Relaxed structures from a DFT study of Mg on Al's site at the As core of the 30° Shockley partial in AlAs (F-43m)

They can include metastable forms and reference structures, such as a clean host or a free molecule. Learned potentials proposed many of the starting structures, and made any amorphous part.

The defect in the dipole's cell (Al287As288Mg, net moment 1 μB), relaxed in r2SCAN:
576
Lattice="21.4726 -19.6914 0.9582 20.3661 19.6914 -0.876 0 0 16.0645" pbc="T T T"
As 12.512 9.416 -0.374
Al 14.848 10.228 -0.255
Al 28.768 10.24 -0.314
As 17.219 6.144 -0.205
As 24.185 6.133 -0.173
Al 19.541 6.952 -0.172
Al 26.494 6.952 -0.227
As 19.513 9.408 -0.187
As 26.465 9.404 -0.234
Al 21.832 10.221 -0.182
As 14.875 12.694 -0.233
Al 17.21 13.508 -0.158
Al 24.144 13.492 -0.178
As 21.944 2.856 -0.089
Al 17.285 3.689 -0.137
Al 24.251 3.679 -0.113
As 21.83 12.675 -0.148
As 24.16 15.939 -0.105
As 17.274 15.97 -0.072
Al 15.257 0.42 0.023
Al 22.066 0.401 0.034
Al 19.611 16.805 -0.046
As 13.027 -0.458 0.091
Al 26.905 -2.866 0.231
Al 13.011 -2.92 0.264
As 29.34 -6.953 0.387
Al 10.747 -6.32 0.448
As 10.786 -3.92 0.441
As 31.688 -3.601 0.378
Al 31.668 -6.092 0.478
As 8.401 -7.015 0.592
Al 6.092 -2.914 0.679
Al 34.045 -2.837 0.818
As 6.131 -0.496 0.781
Al 3.938 0.412 0.937
As 41.267 -0.422 1.06
Al 38.974 0.414 1.117
As 34.223 -0.383 1.204
As 4.264 2.867 1.221
Al 6.633 3.686 1.331
As 6.655 6.156 1.379
Al 34.561 3.763 1.472
As 34.59 6.206 1.508
Al 9.003 6.936 1.562
Al 11.347 10.264 1.611
As 9.64 -0.623 1.657
As 11.441 2.813 1.681
As 32.249 3.028 1.651
As 13.71 6.142 1.712
Al 29.952 7.011 1.657
As 29.941 9.452 1.674
Al 13.753 3.678 1.785
Al 27.712 3.692 1.836
As 20.708 6.135 1.845
As 27.661 6.147 1.774
Al 16.038 6.955 1.79
Al 23.023 6.952 1.836
As 16.023 9.418 1.765
As 22.995 9.407 1.823
Al 18.351 10.23 1.819
Al 25.309 10.226 1.783
As 25.304 12.678 1.812
As 18.458 2.863 1.894
As 25.416 2.86 1.9
Al 20.773 3.679 1.908
As 18.365 12.691 1.852
Al 20.69 13.511 1.87
Al 23.067 16.808 1.933
As 23.255 -0.422 2.044
As 30.1 -0.427 1.97
Al 11.795 0.377 2.013
Al 25.556 0.405 2.015
As 20.742 15.971 1.954
As 16.308 -0.411 2.098
Al 18.608 0.41 2.056
As 18.763 -16.816 2.202
Al 21.085 -15.988 2.171
As 21.148 -13.527 2.248
As 21.08 -3.691 2.18
Al 16.433 -2.868 2.204
Al 23.395 -2.876 2.187
Al 32.242 0.671 2.232
Al 16.536 -12.684 2.305
Al 23.477 -12.713 2.262
As 16.534 -10.231 2.328
As 23.494 -10.248 2.286
Al 18.849 -9.419 2.285
Al 25.821 -9.432 2.331
As 18.824 -6.962 2.265
As 25.812 -6.968 2.3
Al 14.178 -6.159 2.342
Al 21.14 -6.149 2.251
As 14.136 -3.702 2.297
As 28.099 -3.687 2.278
Al 9.573 -2.988 2.348
Al 30.425 -2.849 2.323
Al 28.14 -6.151 2.371
As 30.497 -10.273 2.471
Al 11.896 -9.447 2.46
As 11.88 -7.004 2.487
As 32.84 -6.945 2.515
Al 7.243 -6.176 2.611
Al 35.184 -6.164 2.724
As 7.253 -3.73 2.663
As 35.241 -3.7 2.806
Mg 7.499 0.432 2.755
Al 37.598 -2.89 2.903
As 2.85 -0.421 2.973
Al 0.563 0.415 3.025
As 37.819 -0.434 3.106
Al 35.535 0.388 3.188
As 7.847 2.921 3.338
As 35.676 2.862 3.436
Al 33.436 7.003 3.536
Al 10.179 3.633 3.611
As 10.206 6.114 3.598
As 12.522 9.434 3.643
Al 31.126 3.837 3.68
As 31.105 6.262 3.663
Al 12.523 6.96 3.697
Al 28.78 10.251 3.696
As 14.942 2.86 3.833
As 28.879 2.867 3.835
As 17.211 6.135 3.813
As 24.192 6.137 3.842
Al 19.535 6.95 3.846
Al 26.5 6.964 3.786
As 19.515 9.409 3.829
As 26.473 9.417 3.78
Al 14.853 10.241 3.763
Al 21.836 10.228 3.834
As 14.872 12.707 3.787
Al 24.163 13.511 3.836
As 21.948 2.859 3.925
Al 17.271 3.676 3.884
Al 24.252 3.681 3.901
As 21.845 12.686 3.867
Al 17.207 13.513 3.863
As 24.213 15.967 3.914
Al 22.095 0.405 4.042
Al 28.97 0.397 3.993
As 17.26 15.973 3.955
Al 19.595 16.805 3.974
As 19.799 -0.418 4.056
As 26.683 -0.425 4.058
Al 15.074 0.411 4.071
As 22.229 -16.814 4.171
Al 17.617 -15.988 4.226
Al 24.571 -15.998 4.186
As 17.607 -3.694 4.208
As 24.574 -3.697 4.217
Al 19.913 -2.873 4.179
As 12.742 -0.425 4.175
As 17.674 -13.525 4.297
As 24.635 -13.53 4.271
Al 19.993 -12.704 4.263
Al 26.968 -12.709 4.34
As 20.005 -10.243 4.29
Al 15.378 -9.424 4.347
Al 22.327 -9.429 4.289
As 15.355 -6.972 4.334
As 22.308 -6.968 4.267
Al 24.631 -6.156 4.295
Al 17.663 -6.15 4.274
Al 12.948 -2.877 4.29
Al 26.894 -2.874 4.254
As 13.072 -10.251 4.436
As 26.996 -10.239 4.353
As 29.343 -6.948 4.403
As 31.702 -3.599 4.392
Al 29.331 -9.428 4.456
Al 10.685 -6.135 4.476
Al 31.673 -6.092 4.493
As 10.635 -3.648 4.473
As 8.395 -6.992 4.601
Al 6.162 -2.872 4.738
Al 34.077 -2.867 4.815
As 6.364 -0.44 4.903
Al 4.085 0.403 4.979
Al 32.252 0.671 4.964
As 41.213 -0.422 5.089
As 34.396 -0.439 5.212
Al 38.925 0.416 5.154
As 4.276 2.873 5.228
Al 6.629 3.714 5.291
As 6.658 6.175 5.407
Al 34.58 3.761 5.465
As 34.596 6.204 5.524
Al 9.006 6.943 5.569
Al 11.348 10.268 5.628
As 11.394 2.801 5.707
As 32.282 3.005 5.651
As 13.697 6.125 5.732
Al 29.948 7.02 5.689
As 29.939 9.459 5.693
Al 13.733 3.655 5.812
Al 27.705 3.696 5.828
As 27.658 6.151 5.788
Al 16.029 6.945 5.807
Al 23.023 6.949 5.849
As 16.02 9.41 5.78
As 22.992 9.404 5.838
Al 18.349 10.225 5.834
Al 25.306 10.218 5.799
As 25.295 12.668 5.833
As 18.462 2.862 5.907
As 25.411 2.86 5.915
Al 20.776 3.678 5.922
As 20.708 6.134 5.859
As 18.367 12.686 5.865
Al 20.691 13.51 5.882
Al 23.064 16.812 5.934
As 16.325 -0.42 6.047
As 30.261 -0.373 5.983
Al 18.619 0.409 6.037
As 20.743 15.969 5.963
As 23.238 -0.424 6.075
Al 25.532 0.405 6.052
As 18.751 -16.814 6.221
Al 21.075 -15.986 6.186
As 21.078 -3.693 6.202
Al 16.435 -2.875 6.202
Al 23.392 -2.878 6.207
As 21.145 -13.524 6.264
Al 16.54 -12.684 6.319
Al 23.472 -12.704 6.275
As 16.536 -10.231 6.348
As 23.495 -10.241 6.301
Al 18.851 -9.419 6.303
Al 25.823 -9.424 6.35
As 18.823 -6.963 6.286
As 25.819 -6.959 6.317
Al 14.184 -6.168 6.341
Al 21.139 -6.151 6.27
As 14.139 -3.713 6.272
As 28.12 -3.67 6.291
Al 30.448 -2.813 6.33
Al 11.639 0.396 6.255
Al 11.895 -9.449 6.44
As 11.882 -7.006 6.428
Al 28.149 -6.138 6.387
As 30.499 -10.268 6.489
As 32.838 -6.942 6.535
Al 7.239 -6.219 6.637
Al 9.531 -3.003 6.613
Al 35.18 -6.157 6.749
As 7.232 -3.781 6.719
As 35.226 -3.689 6.846
Al 37.582 -2.878 6.929
As 2.836 -0.413 6.941
Al 0.555 0.423 7.011
Al 7.318 0.425 6.98
As 9.518 -0.597 7.249
As 37.753 -0.416 7.155
Al 35.461 0.451 7.271
As 7.77 2.853 7.325
As 35.666 2.901 7.464
Al 33.431 7.008 7.548
Al 10.154 3.602 7.64
As 10.171 6.087 7.615
Al 31.115 3.76 7.673
As 31.117 6.207 7.668
Al 12.504 6.939 7.712
As 12.512 9.418 7.659
Al 28.771 10.234 7.716
As 14.966 2.86 7.845
As 28.852 2.889 7.842
As 17.218 6.143 7.829
Al 26.494 6.952 7.805
As 19.514 9.41 7.846
As 26.466 9.404 7.798
Al 14.848 10.228 7.777
As 14.875 12.695 7.799
Al 29.032 0.446 7.948
As 21.944 2.856 7.943
Al 17.283 3.687 7.896
Al 24.251 3.678 7.919
As 24.185 6.133 7.859
Al 19.541 6.953 7.861
Al 21.835 10.226 7.851
As 21.836 12.683 7.885
Al 17.21 13.509 7.875
Al 24.152 13.502 7.853
As 24.171 15.958 7.93
As 17.272 15.97 7.962
Al 19.608 16.806 7.987
As 12.986 -0.459 8.138
As 19.761 -0.417 8.077
As 26.738 -0.413 8.053
Al 15.231 0.416 8.062
Al 22.066 0.401 8.064
As 22.229 -16.808 8.182
Al 17.617 -15.982 8.248
Al 24.569 -15.986 8.187
As 17.591 -3.69 8.224
As 24.584 -3.691 8.231
Al 19.9 -2.872 8.195
As 17.675 -13.522 8.315
As 24.631 -13.522 8.283
Al 19.994 -12.703 8.28
As 20.009 -10.243 8.306
Al 22.33 -9.427 8.307
As 22.313 -6.967 8.284
Al 24.636 -6.151 8.311
Al 17.653 -6.148 8.291
Al 13.012 -2.922 8.299
Al 26.906 -2.866 8.264
Al 26.964 -12.703 8.36
As 13.053 -10.232 8.448
As 26.993 -10.236 8.374
Al 15.368 -9.422 8.363
As 15.341 -6.967 8.351
As 29.34 -6.95 8.421
As 31.688 -3.6 8.411
Al 29.33 -9.429 8.474
Al 10.745 -6.305 8.484
Al 31.668 -6.091 8.511
As 10.777 -3.895 8.481
As 8.405 -7.021 8.621
Al 6.107 -2.901 8.739
Al 34.044 -2.835 8.85
As 6.141 -0.434 8.922
Al 3.903 0.439 9
As 41.255 -0.422 9.1
As 34.22 -0.382 9.234
Al 38.965 0.416 9.152
As 4.236 2.885 9.248
Al 6.6 3.682 9.322
As 6.652 6.147 9.42
Al 34.561 3.762 9.503
As 34.59 6.204 9.538
Al 8.999 6.93 9.593
Al 11.344 10.259 9.644
As 11.438 2.818 9.7
As 32.249 3.028 9.683
As 13.705 6.138 9.743
Al 29.954 7.007 9.688
As 29.943 9.447 9.703
As 9.593 -0.617 9.782
Al 13.759 3.676 9.818
As 27.662 6.145 9.805
Al 16.036 6.953 9.823
As 16.021 9.415 9.798
Al 25.308 10.221 9.815
As 25.3 12.674 9.844
As 18.459 2.862 9.926
As 25.416 2.859 9.932
Al 20.774 3.678 9.939
Al 27.712 3.69 9.868
As 20.707 6.134 9.877
Al 23.023 6.95 9.868
As 22.993 9.406 9.855
Al 18.349 10.229 9.851
As 18.364 12.69 9.885
Al 20.689 13.51 9.903
As 30.099 -0.428 10.002
Al 25.557 0.405 10.047
As 20.739 15.97 9.987
Al 23.063 16.805 9.967
As 16.308 -0.416 10.122
As 23.256 -0.422 10.074
Al 11.783 0.399 10.072
Al 18.609 0.409 10.083
As 18.759 -16.815 10.236
Al 21.081 -15.985 10.203
As 21.081 -3.692 10.211
Al 16.439 -2.872 10.234
Al 23.395 -2.876 10.218
As 21.145 -13.525 10.282
Al 16.536 -12.685 10.335
Al 23.471 -12.709 10.295
As 23.492 -10.246 10.321
Al 18.85 -9.42 10.316
As 18.825 -6.964 10.296
As 25.81 -6.965 10.337
Al 21.141 -6.15 10.283
As 14.143 -3.709 10.324
As 28.098 -3.687 10.312
Al 32.24 0.671 10.265
As 16.535 -10.233 10.358
Al 25.818 -9.428 10.37
Al 14.184 -6.166 10.372
Al 28.139 -6.15 10.405
Al 9.565 -3.02 10.412
Al 30.424 -2.849 10.356
As 30.494 -10.279 10.506
Al 11.898 -9.453 10.487
As 11.886 -7.009 10.512
As 32.838 -6.95 10.549
Al 7.245 -6.21 10.64
As 7.257 -3.763 10.695
Al 35.182 -6.167 10.756
As 35.237 -3.702 10.839
Al 7.499 0.41 10.784
Al 37.593 -2.891 10.936
As 2.829 -0.424 11.016
As 37.809 -0.434 11.139
Al 0.542 0.419 11.066
Al 35.528 0.389 11.221
As 7.82 2.822 11.319
As 35.674 2.863 11.47
Al 10.19 3.585 11.648
As 10.181 6.073 11.63
Al 33.437 7 11.567
Al 31.126 3.836 11.713
As 31.105 6.261 11.696
Al 12.508 6.935 11.73
As 12.511 9.414 11.676
Al 28.783 10.238 11.727
As 17.211 6.134 11.845
Al 26.5 6.961 11.817
As 26.472 9.413 11.812
Al 14.845 10.23 11.795
As 14.867 12.698 11.819
As 14.945 2.856 11.865
As 28.878 2.867 11.867
Al 17.274 3.675 11.915
Al 24.252 3.68 11.933
As 24.191 6.136 11.873
Al 19.536 6.95 11.878
As 19.515 9.409 11.861
Al 21.836 10.228 11.867
As 21.847 12.688 11.899
Al 17.202 13.507 11.895
Al 24.167 13.511 11.87
As 24.219 15.973 11.944
Al 28.97 0.397 12.025
As 21.949 2.858 11.956
As 17.255 15.969 11.986
Al 19.589 16.802 12.007
As 19.803 -0.419 12.083
As 26.682 -0.424 12.091
Al 15.089 0.407 12.098
Al 22.098 0.404 12.072
As 22.222 -16.811 12.207
Al 24.561 -15.99 12.225
As 17.61 -3.696 12.239
Al 19.915 -2.874 12.211
As 12.76 -0.434 12.199
Al 17.614 -15.986 12.26
As 17.672 -13.524 12.33
As 24.628 -13.527 12.307
Al 19.99 -12.703 12.297
As 20.002 -10.242 12.323
Al 22.324 -9.428 12.324
As 22.306 -6.967 12.301
Al 17.664 -6.152 12.306
Al 24.628 -6.153 12.329
As 24.573 -3.695 12.25
Al 12.96 -2.888 12.318
Al 26.893 -2.873 12.287
Al 26.965 -12.717 12.378
As 26.994 -10.247 12.388
Al 15.379 -9.427 12.378
As 15.357 -6.976 12.365
As 29.341 -6.952 12.437
As 31.701 -3.602 12.424
As 13.074 -10.255 12.464
Al 29.329 -9.433 12.491
Al 10.695 -6.159 12.505
Al 31.671 -6.095 12.526
As 10.654 -3.676 12.506
As 8.401 -7.008 12.63
Al 6.181 -2.902 12.751
Al 34.075 -2.868 12.848
As 6.437 -0.439 12.845
Al 4.096 0.401 12.987
Al 32.251 0.671 12.995
As 41.195 -0.425 13.121
As 34.394 -0.441 13.247
Al 38.912 0.418 13.187
As 4.272 2.861 13.258
Al 6.627 3.658 13.34
As 6.665 6.13 13.425
Al 34.578 3.762 13.499
As 34.595 6.205 13.558
Al 9.005 6.925 13.607
As 11.4 2.786 13.743
As 32.281 3.005 13.685
Al 29.948 7.018 13.723
As 29.938 9.457 13.729
Al 11.344 10.259 13.661
Al 13.738 3.652 13.845
As 13.695 6.12 13.764
As 27.657 6.15 13.821
Al 16.028 6.943 13.839
As 16.018 9.407 13.811
Al 25.306 10.215 13.83
As 18.465 2.863 13.939
As 25.411 2.86 13.948
Al 27.705 3.695 13.861
As 20.709 6.134 13.891
Al 23.024 6.948 13.881
As 22.991 9.402 13.87
Al 18.347 10.223 13.866
As 18.365 12.684 13.897
As 25.295 12.664 13.865
Al 20.69 13.507 13.914
As 30.26 -0.373 14.016
Al 20.778 3.678 13.953
As 20.742 15.967 13.991
Al 23.064 16.809 13.968
As 16.341 -0.421 14.072
As 23.237 -0.423 14.108
Al 18.631 0.409 14.065
Al 25.531 0.406 14.084
Al 21.074 -15.984 14.225
As 21.077 -3.692 14.236
Al 16.439 -2.877 14.234
Al 23.39 -2.877 14.24
As 18.748 -16.814 14.255
As 21.141 -13.523 14.298
Al 23.469 -12.706 14.314
As 23.493 -10.242 14.335
Al 18.849 -9.418 14.337
As 18.822 -6.962 14.32
As 25.818 -6.96 14.349
Al 21.138 -6.149 14.303
As 14.145 -3.717 14.305
As 28.119 -3.67 14.323
Al 11.669 0.378 14.277
Al 16.538 -12.683 14.354
As 16.534 -10.23 14.382
Al 25.821 -9.425 14.382
Al 14.187 -6.171 14.373
Al 28.148 -6.139 14.419
Al 30.447 -2.813 14.362
As 30.496 -10.283 14.52
Al 11.898 -9.46 14.471
As 11.889 -7.02 14.459
As 32.836 -6.949 14.567
Al 9.546 -3.031 14.636
Al 7.242 -6.23 14.662
As 7.241 -3.797 14.737
Al 35.178 -6.161 14.781
As 35.224 -3.693 14.878
As 2.838 -0.417 14.946
Al 37.58 -2.881 14.962
Al 0.557 0.421 15.026
Al 7.371 0.4 14.997
As 9.57 -0.63 15.227
As 37.749 -0.418 15.19
Al 35.459 0.451 15.305
As 7.785 2.833 15.371
As 35.665 2.901 15.497
Al 33.43 7.009 15.583
Al 10.167 3.59 15.686
Al 31.115 3.761 15.707
As 10.174 6.078 15.65
As 31.116 6.207 15.703
Al 12.504 6.937 15.748
As 14.97 2.863 15.879
As 28.852 2.889 15.875
Al 29.032 0.447 15.981
As 19.76 -0.415 16.112
As 26.737 -0.412 16.085
As 22.236 -16.812 16.214
Al 24.581 -15.999 16.238
Al 19.899 -2.87 16.229
Al 17.616 -15.982 16.282
As 17.674 -13.521 16.349
As 24.635 -13.533 16.313
Al 19.993 -12.703 16.315
As 20.007 -10.242 16.34
Al 22.329 -9.427 16.341
As 22.312 -6.966 16.316
Al 24.635 -6.15 16.342
Al 17.651 -6.146 16.325
As 17.589 -3.688 16.26
As 24.584 -3.69 16.264
Al 26.97 -12.718 16.383
As 26.995 -10.247 16.397
Al 15.366 -9.42 16.397
As 15.339 -6.965 16.387
As 13.051 -10.232 16.485
Al 29.33 -9.433 16.504
